Calculated properties

| Crystal | System | Functional | Remark | Ionization potential [eV] |
|---|---|---|---|---|
| Sb2Se2Te | 2D sheet, +4.5% in-plane biaxial strain | PBE | doubtful | 5.27 |
| MnBiSbTe4 | 2D sheet, +3.6% in-plane biaxial strain | PBE+U | - | 4.98 |
| Bi3SbS6 | 2D sheet | PBEsol | doubtful | 6.07 |
| Ge2Bi3SbTe8 | sheet, +3% biaxial strain in its plane | PBE | - | 5.21 |
| ordered GaSe0.5S0.5 | 2D sheet | PBEsol | doubtful | 6.17 |
| BiSb3Te6 | 2D sheet | PBE | doubtful: the k-points may have missed a band edge, or a crossing of bands | 5.01 |
| SnSSe | 2D sheet | PBEsol | doubtful | 6.00 |
| Bi2S3 | 2D sheet | PBE+D3 | - | 6.34 |
| ordered As2Se1.5S1.5 | 2D sheet | PBEsol | doubtful | 5.36 |
| GeS2 | sheet | PBE | - | 5.68 |
| ordered W0.5Mo0.5S2 | 2D sheet | HSE06@PBE | - | 6.02 |
| ordered In0.5Ga0.5S | 2D sheet, -1% in-plane biaxial strain | HSEsol | doubtful | 6.86 |